Simulation summary

Q: What does DFT (r2SCAN) give for FeCo8Ir2 (C2/m)?
A: The magnetic moment is 1.76 μB/atom.

Task: estimate the DFT (r2SCAN) result for Co7Ga (Fm-3m).
Answer: magnetic moment 1.49 μB/atom

Task: estimate the DFT (r2SCAN) result for Gd3Al5O12 (Ia-3d).
Answer: magnetic moment 0.00 μB/atom

Task: estimate the DFT (r2SCAN) result for Y2AgC (yttrium silver carbide) (P21/m).
Answer: magnetic moment 0.18 μB/atom